Simulation summary

Task: estimate the HSE06 on r²SCAN+rVV10 geometries result for a freestanding (110)-oriented tetragonal Hf₀.₅Zr₀.₅O₂ (P42/nmc) thin film with a thickness of 2 cation layers (indices based on a 3.6 × 3.6 × 5.2 Å unit cell, alternating Hf/Zr layers, 2 substitution(s) of 2 F for one O per 26 Å² on each side) (remark: not checked against measurements).
Answer: energy of the crystal that it was cut from relative to the bulk monoclinic (P21/c) phase 124.8 meV per cation